B3N2As in I-4m2, at 7.5 GPa by PBEsol -> wavenumber of the lowest-lying optical phonon at the Brillouin zone centre (negative if imaginary) 253.5 1/cm, lattice thermal conductivity at 300 K, averaged over x, y and z 147.9 W/(m·K), lattice thermal conductivity perpendicular to the c axis at 300 K 178.2 W/(m·K), mean phonon thermal conductivity κ_ph at 300 K, excluding phonon-isotope scattering 154.7 W/(m·K)
HfV3P2 in I4mm, +0.75% biaxial strain in the (110) plane by PET-OMAD-S (machine-learned potential) -> wavenumber of the lowest-lying optical phonon at the Brillouin zone centre (negative if imaginary) 122.5 1/cm
magnesium monosulfide in R3m by r2SCAN -> wavenumber of the lowest-lying optical phonon at the Brillouin zone centre (negative if imaginary) 66.51 1/cm, mean clamped-ion dielectric constant 3.759, long-wavelength refractive index n_∞ averaged over polarisation directions 1.939, double refraction (n_e − n_o) 0.011 [lab value: MgS (halite type, Fm-3m): refractive index 2.272 (at 589 nm); MgS (rock-salt, Fm-3m): electronic permittivity 5.11]
Zn₂Cd₃S₄Se in R3m, -1.5% strain along [112̄0], no Poisson relaxation by MACE-MPA-0 (machine-learned potential) -> wavenumber of the lowest-lying optical phonon at the Brillouin zone centre (negative if imaginary) 22.75 1/cm
Ni₂PdCoN in P4/mmm by HSE12s -> wavenumber of the lowest-lying optical phonon at the Brillouin zone centre (negative if imaginary) 120.9 1/cm
Cd₂CaCs₂S₄ in C2/m by PBEsol -> wavenumber of the lowest-lying optical phonon at the Brillouin zone centre (negative if imaginary) 41.45 1/cm, mean clamped-ion dielectric constant 4.828, long-wavelength refractive index n_∞ averaged over polarisation directions 2.197
AlCo₃Ti₂ in R3̄m, lattice parameters set to Sc₂Co₃Al values by HSE06 (remark: doubtful: it relaxed to a cell whose proportions differ from the given one's by over 8%) -> wavenumber of the lowest-lying optical phonon at the Brillouin zone centre (negative if imaginary) -47.23 1/cm
Cd5S3SeTe in R3m by r2SCAN -> wavenumber of the lowest-lying optical phonon at the Brillouin zone centre (negative if imaginary) 22.19 1/cm
CS₁₄ in R3̄m, at p = 6 GPa by BEEF-vdW -> wavenumber of the lowest-lying optical phonon at the Brillouin zone centre (negative if imaginary) 37.91 1/cm
lithium chloride in P6₃/mmc by r2SCAN -> wavenumber of the lowest-lying optical phonon at the Brillouin zone centre (negative if imaginary) 77.17 1/cm, mean clamped-ion dielectric constant 2.483, long-wavelength refractive index n_∞ averaged over polarisation directions 1.576, double refraction (n_e − n_o) 0.049 [lab value: LiCl (NaCl structure, Fm-3m): electronic permittivity 2.75 (290 K); LiCl (rocksalt, Fm-3m): refractive index 1.66 (single crystal)]
SnTiNb₂S₈ in P1̄, +3% strain along [001], no Poisson relaxation by r2SCAN+D3(BJ) -> wavenumber of the lowest-lying optical phonon at the Brillouin zone centre (negative if imaginary) -70.21 1/cm
rock-salt yttrium(III) nitride in Fm3̄m, +2.4% shear deformation between [001] and [110] by PBEsol -> wavenumber of the lowest-lying optical phonon at the Brillouin zone centre (negative if imaginary) 183.0 1/cm
Sn3Ge5 in P-4m2, +1.5% biaxial strain in the (110) plane by PBEsol -> wavenumber of the lowest-lying optical phonon at the Brillouin zone centre (negative if imaginary) 47.33 1/cm
In₄P₂AsSb in P3m1 by LDA -> wavenumber of the lowest-lying optical phonon at the Brillouin zone centre (negative if imaginary) 30.37 1/cm
AuIr₂ScB₂ in Cmmm by HSE06 -> wavenumber of the lowest-lying optical phonon at the Brillouin zone centre (negative if imaginary) -54.04 1/cm
Zn₂SrBa₃As₂Sb₂ in Pm by r2SCAN -> wavenumber of the lowest-lying optical phonon at the Brillouin zone centre (negative if imaginary) 37.62 1/cm
Hg₂Cu₄SiGeS₈ in Pm, +1% [100] uniaxial strain by CHGNet 0.3.0 (machine-learned potential) -> wavenumber of the lowest-lying optical phonon at the Brillouin zone centre (negative if imaginary) 23.05 1/cm
ScRbSe₂ in R3̄m by LDA -> wavenumber of the lowest-lying optical phonon at the Brillouin zone centre (negative if imaginary) 82.11 1/cm
PdNb₅ in Cmmm, -2% equibiaxial strain in (010) by HSE06 -> wavenumber of the lowest-lying optical phonon at the Brillouin zone centre (negative if imaginary) 109.0 1/cm
magnesium metagermanate in P2₁/m, +1.2% equibiaxial strain in (001) by r2SCAN+D3(BJ) -> wavenumber of the lowest-lying optical phonon at the Brillouin zone centre (negative if imaginary) 89.11 1/cm
Al₅Ti₃ in Fmm2 by MACE-MPA-0 (machine-learned potential) -> wavenumber of the lowest-lying optical phonon at the Brillouin zone centre (negative if imaginary) 124.2 1/cm
Ni₂RhTi₃ in P4/mmm by SevenNet-l3i5 (machine-learned potential) -> wavenumber of the lowest-lying optical phonon at the Brillouin zone centre (negative if imaginary) 67.98 1/cm
CsRbCd2P2 in P4mm, +1.6% biaxial strain in the (001) plane, other dimensions held by r2SCAN -> wavenumber of the lowest-lying optical phonon at the Brillouin zone centre (negative if imaginary) 58.47 1/cm
Ta3Nb3CN2 in P3m1 by PET-OMAD-S (machine-learned potential) -> wavenumber of the lowest-lying optical phonon at the Brillouin zone centre (negative if imaginary) 44.28 1/cm
Na₂KP in Pmmn, +0.75% equibiaxial strain in (001) by PET-OMAD-S (machine-learned potential) -> wavenumber of the lowest-lying optical phonon at the Brillouin zone centre (negative if imaginary) 55.36 1/cm
Pd₂V in Immm, -2.4% strain along [001], no Poisson relaxation by MEAM (force field) -> wavenumber of the lowest-lying optical phonon at the Brillouin zone centre (negative if imaginary) 143.2 1/cm
AlLiC in F4̄3m by PET-OMat-S (machine-learned potential) -> wavenumber of the lowest-lying optical phonon at the Brillouin zone centre (negative if imaginary) 511.2 1/cm, lattice thermal conductivity at 300 K, averaged over x, y and z 35.05 W/(m·K), mean phonon thermal conductivity κ_ph at 300 K, excluding phonon-isotope scattering 35.35 W/(m·K)
InCuPtSc in F4̄3m, lattice parameters set to ScPtPdIn values by HSE06 -> wavenumber of the lowest-lying optical phonon at the Brillouin zone centre (negative if imaginary) 68.94 1/cm
TaRbSI₄ in C2, lattice parameters set to RbTaSBr₄ values by r2SCAN+D3(BJ) -> wavenumber of the lowest-lying optical phonon at the Brillouin zone centre (negative if imaginary) 52.83 1/cm
Sn3S2Se4 in P-3m1 by rVV10 -> wavenumber of the lowest-lying optical phonon at the Brillouin zone centre (negative if imaginary) 20.80 1/cm
Zr5Si in R32 by HSE06 -> wavenumber of the lowest-lying optical phonon at the Brillouin zone centre (negative if imaginary) 68.10 1/cm
MgAl2Se4 in I-42m by PET-OMat-S+D3(BJ) (machine-learned potential) -> wavenumber of the lowest-lying optical phonon at the Brillouin zone centre (negative if imaginary) 84.09 1/cm, lattice thermal conductivity at 300 K, averaged over x, y and z 10.13 W/(m·K), lattice thermal conductivity perpendicular to the c axis at 300 K 12.27 W/(m·K), κ_L along the c axis at 300 K 5.840 W/(m·K), mean phonon thermal conductivity κ_ph at 300 K, excluding phonon-isotope scattering 10.67 W/(m·K)